Calculations on the reaction Ru(CH2CHCHCH2)(PhEt)* → Ru(CH2CHCHCH2)* + PhEt* on Ru(0001) precovered with 7.5 O per nm² (1.59 nm² cell, PhEt: ethylbenzene) with harmonic transition-state theory on RPBE//rev-vdW-DF2 (remark: the saddle is mainly another motion than the bond's breaking; may be too fast, as any rise to the separated fragments isn't counted) yield a log10(reaction probability per collision from the gas) at 300 °C, site blocking by the layer ignored of -13.0. With r²SCAN, we obtain for the Zr-Na pair (Zr_Si–Na_i) in alpha-quartz silica in P3_221, trigonal (ground-state configuration in each charge state) (remark: not checked against measurements) a P_min (q = +1, EF at VBM), lowest principal value of the elastic dipole tensor Pij (P > 0 for expansion) of 3.0 eV, an elastic dipole tensor, middle principal component, q = +1, EF at VBM, positive if the defect expands the lattice of 6.5 eV and a largest elastic dipole eigenvalue at charge +1, Fermi energy at the valence-band maximum (positive if the lattice expands) of 15.8 eV.